LiCuAl2Se4 (I-42m, no. 121), Cd_Al defect, 1 of 8 replaced by HSE06 => calculated largest spacing between adjacent energy levels near the Fermi level 2.419 eV, calculated E_gap (HOMO-LUMO) 0.000 eV
NbVO5 (P21/m, no. 11), (010) surface, 5.5 Å thin film by r2SCAN => E_vac − E_CBM 4.94 eV
ordered In0.25Al0.75As (P1, no. 1) by PET-OMat-S (machine-learned potential) => V/N 24.9 Å^3/atom
Sc5AuAl4 (P4/mmm, no. 123), (110) surface, 4.8 Å thin film by HSE06 => calculated band gap Eg 0.00 eV